First-principles data

Q: What does HSE06+D3(BJ) give for TiVSn2S8 (P-3m1) (-3.6% biaxial strain in the (0001) plane, other dimensions held)?
A: The near-Fermi-level density of states (DOS, window half-width ≈ 0.4 eV) is 0.033 states/eV per atom, the spin polarization around the Fermi energy is 31.31 % and the largest on-site spin moment is 1.178 Bohr magnetons.

Task: estimate the DFT (r2SCAN) result for MgPt<sub>2</sub>Ni intermetallic (No. 123) (spin-unpolarized).
Answer: near-Fermi-level density of states (DOS, window half-width ≈ 0.4 eV) 0.909 states/eV per atom and total energy relative to the FM-initialised calculation 118.8 meV per Ni atom

Task: estimate the HSE06+D3(BJ) result for NbWS3Se (P3m1).
Answer: near-Fermi-level density of states (DOS, window half-width ≈ 0.4 eV) 0.311 states/eV per atom

Task: estimate the hybrid DFT (HSE06) result for scandium gold arsenide (ScAu<sub>4</sub>As<sub>2</sub>) (No. 136).
Answer: near-Fermi-level density of states (DOS, window half-width ≈ 0.4 eV) 0.256 states/eV per atom

Q: What does N12 give for WMnFeGa intermetallic (No. 93)?
A: The near-Fermi-level density of states (DOS, window half-width ≈ 0.4 eV) is 0.571 states/eV per atom and the energy per atom referenced to the F-43m atomic arrangement is 77.01 meV/atom.

Q: What does MS-PBEl give for TaNb<sub>2</sub>Mn<sub>3</sub> intermetallic (No. 139) (ordered I4/mmm structure with 67% unlike-atom pairs)?
A: The near-Fermi-level density of states (DOS, window half-width ≈ 0.4 eV) is 0.324 states/eV per atom.

Q: What does DFT (PBEsol) give for titanium vanadium oxide (Ti<sub>3</sub>VO<sub>8</sub>) (No. 21) ((100) in-plane biaxial strain of -1.5%)?
A: The near-Fermi-level density of states (DOS, window half-width ≈ 0.4 eV) is 0.325 states/eV per atom, the spin polarization around the Fermi energy is 78.63 %, the largest on-site spin moment is 0.825 Bohr magnetons, the energy relative to the unstrained structure is 3.598 meV/atom and the mean in-plane stress σ<sub>∥</sub> (positive = tensile) is -3.188 GPa.

Q: What does hybrid DFT (HSE06) give for lanthanum nickel sulfide (La<sub>3</sub>Ni<sub>2</sub>S<sub>6</sub>) (No. 139) ((001) in-plane biaxial strain of -1.2%) (remark: doubtful: this method may have relaxed the cell to another structure than the given one)?
A: The near-Fermi-level density of states (DOS, window half-width ≈ 0.4 eV) is 0.165 states/eV per atom.

Task: estimate the DFT (PBEsol) result for ScNb<sub>3</sub>Co<sub>8</sub> intermetallic (No. 160) (in the ScZr<sub>3</sub>Co<sub>8</sub> lattice).
Answer: near-Fermi-level density of states (DOS, window half-width ≈ 0.4 eV) 1.492 states/eV per atom, spin polarization around the Fermi energy -11.79 % and largest on-site spin moment 0.523 Bohr magnetons

Task: estimate the DFT (LDA) result for cobalt aluminum germanide (CoAl<sub>6</sub>Ge<sub>2</sub>) (No. 189) (ordered P-62m structure with 50% unlike-atom pairs).
Answer: near-Fermi-level density of states (DOS, window half-width ≈ 0.4 eV) 0.268 states/eV per atom

Q: What does DFT (r2SCAN) give for copper tungsten sulfide (CuWS<sub>4</sub>) (No. 13)?
A: The near-Fermi-level density of states (DOS, window half-width ≈ 0.4 eV) is 0.476 states/eV per atom.

Task: estimate the revTPSS result for vanadium tin oxide (V<sub>3</sub>SnO<sub>8</sub>) (No. 3).
Answer: near-Fermi-level density of states (DOS, window half-width ≈ 0.4 eV) 0.365 states/eV per atom, spin polarization around the Fermi energy 97.53 % and largest on-site spin moment 1.135 Bohr magnetons